ωB97M(2)//PBE0-D3(BJ) gives the gas-phase reaction Se(OtBu)2 → Se(OH)(OtBu) + Me2C=CH2 (remark: not checked against measurements) a one-step enthalpy of the transition state relative to the reactants at 298 K of 224.2 kJ/mol.
CCSD(T)//PBE0-D3(BJ) gives the gas-phase reaction GaH2(SMe) → GaH + MeSH (remark: not checked against measurements) a one-step enthalpy of the transition state relative to the reactants at 298 K of 220.0 kJ/mol.
CCSD(T)//ωB97X-D3(BJ) gives the gas-phase protolysis NbF5 + H2O2 → Nb(OOH)F4 + HF (remark: the same calculation in ωB97M-V missed its lab check on activation energies; its basis overbinds saddles with such heavy atoms, so the barrier is probably too low) an activation enthalpy at 298 K relative to the separated reactants on the singlet surface of 15.2 kJ/mol.
PBE0-D3(BJ) predicts that the gas-phase reaction Bi(NiPr2)3 → Bi(NHiPr)(NiPr2)2 + propene (remark: not checked against measurements) has a one-step enthalpy of the transition state relative to the reactants at 298 K of 229.0 kJ/mol and a one-step entropy change on activation at 298 K and 1 bar of 2 J/(mol K).
PW6B95-D3(BJ)//ωB97X-D3(BJ) gives the bimolecular gas-phase abstraction step CH3 + Ga(CH3)3 → CH4 + Ga(CH2)(CH3)2 (remark: the same calculation in ωB97M-V missed its lab check on activation energies) an activation enthalpy at 298 K relative to the separated reactants on the doublet surface of 37.5 kJ/mol.
r2SCAN-D4//PBE0-D3(BJ) predicts that the gas-phase reaction SeEt2 + H2O → SeEt(OH) + C2H6 (remark: not checked against measurements; the barrier from the reactants' complex may be much higher) has a single-step enthalpy of the transition state relative to separated reactants at 298 K of 319.5 kJ/mol.
ωB97M(2)//PBE0-D3(BJ) predicts that the gas-phase reaction Al(N(CH3)2)2Cl → AlH(N(CH3)2)Cl + CH3NCH2 (remark: the same calculation in ωB97M-V missed its lab check on main-group barriers) has an Eyring activation enthalpy at 298 K (single step) of 180.2 kJ/mol.
PBE0-D3(BJ) predicts that the gas-phase reaction InCl2(NEt2) → InCl2(NHEt) + C2H4 (remark: not checked against measurements) has a one-step enthalpy of the transition state relative to the reactants at 298 K of 252.6 kJ/mol and a one-step entropy change on activation at 298 K and 1 bar of 3 J/(mol K).